Simulation summary

r²SCAN gives Ti2BC (Cmcm) a plasma frequency of 3.73 eV, a Fermi-surface rms average of vF of 3.93 ×10⁵ m/s, a bulk resistivity × electron mean free path of 14.4 ×10⁻¹⁶ Ω m², a plasma frequency along the direction where it is lowest of 3.09 eV, a ħω_p (max) of 4.56 eV and a product of bulk resistivity and mean free path (ρ0λ) along the optimal axis of 9.80 ×10⁻¹⁶ Ω m². r²SCAN predicts that HfPtAu2 (Pmmn, no. 59) has a plasma frequency of 4.24 eV, a Fermi-surface rms average of vF of 5.58 ×10⁵ m/s, a bulk resistivity × electron mean free path of 17.8 ×10⁻¹⁶ Ω m², a plasma frequency along the direction where it is lowest of 3.64 eV, a ħω_p (max) of 4.81 eV and a product of bulk resistivity and mean free path (ρ0λ) along the optimal axis of 14.0 ×10⁻¹⁶ Ω m². r²SCAN gives CoNi2Zn (Pmmm) a plasma frequency of 6.03 eV, a Fermi-surface rms average of vF of 4.57 ×10⁵ m/s, a bulk resistivity × electron mean free path of 8.32 ×10⁻¹⁶ Ω m², a plasma frequency along the direction where it is lowest of 5.41 eV, a ħω_p (max) of 6.56 eV and a product of bulk resistivity and mean free path (ρ0λ) along the optimal axis of 7.45 ×10⁻¹⁶ Ω m². r²SCAN+rVV10 predicts that BaAu2SbSe4 (I222, no. 23) has a plasma frequency of 0.95 eV, a Fermi-surface rms average of vF of 1.78 ×10⁵ m/s, a bulk resistivity × electron mean free path of 108 ×10⁻¹⁶ Ω m², a plasma frequency along the direction where it is lowest of 0.73 eV, a ħω_p (max) of 1.07 eV and a product of bulk resistivity and mean free path (ρ0λ) along the optimal axis of 85.7 ×10⁻¹⁶ Ω m².